[r²SCAN on r²SCAN+rVV10 geometries] a-HfO2 with OH coverage of 6.7 nm⁻², surface Hf atom (bonded to 6 O, and to S of the adsorbate; 3.3 Å below the adsorbate-free surface's top heavy atom) beside intact adsorbed H2S, coverage 0.84 per nm² (remark: one small patch, and a learned potential made the glass): initial-state Bader charge of Hf (no core hole) = 2.60 e, net Bader charge of the core-ionized hafnium atom, core-hole charge included = 2.73 e